Task: estimate the HSE06 ΔSCF on r²SCAN+rVV10 geometries result for a surface N atom (bonded to 2 H and Hf, and to Cl of the adsorbate; 0.5 Å above the adsorbate-free surface's top heavy atom) beside intact adsorbed Cl2 on amine-functionalized monoclinic HfO$_2$(001) bearing 3.8 bridging NH$_2$ and 3.8 bridging OH groups per square nanometer (0.95 nm⁻² coverage) (remark: its lab check passed, but had no case like this; the surface is metastable, as it has a lower form; at best metastable, as a reacted form is lower; a bond of the surface opens).
Answer: N 1s core ionization energy (relative to the vacuum level of the surface with no adsorbate, calibrated using one experimental peak) 402.87 eV

Task: estimate the r²SCAN ΔSCF on r²SCAN+rVV10 geometries result for an N atom (in C11H24HfN3; bonded to H, 2 C and Hf) of reacted HfCp(NMe2)3 (turned into C11H24HfN3 (with H from the slab, on O)) on β-Si$_3$N$_4$ (0001) with surface densities of 6.0 nm⁻² for OH and 6.0 nm⁻² for NH (0.67 nm⁻² coverage) (remark: its lab check passed, but had no case like this; the surface is metastable, as it has a lower form; other products may be lower).
Answer: N 1s core ionization energy (relative to the vacuum level of the surface with no adsorbate, calibrated using one experimental peak) 405.36 eV, N 1s CLS relative to the substrate component 2.54 eV, N 1s initial-state shift vs. the substrate line 1.70 eV and final-state contribution to the N 1s core-level shift relative to the substrate peak 0.84 eV

Task: estimate the RPBE ΔSCF on r²SCAN+rVV10 geometries result for a surface N atom (bonded to 5 Ti, and to Zr of the adsorbate; 0.1 Å above the adsorbate-free surface's top heavy atom) beside the adsorbed product of the step Zr(NEtMe)4 → Zr(NEtMe)3* + NEtMe* on bare TiN(100) surface (0.86 nm⁻² coverage) (remark: its lab check passed, but had no case like this; the product may have lower forms).
Answer: N 1s core-level binding energy (CLBE, Fermi-level reference, aligned to one measured peak) 397.45 eV and N 1s CLS relative to the substrate component 0.23 eV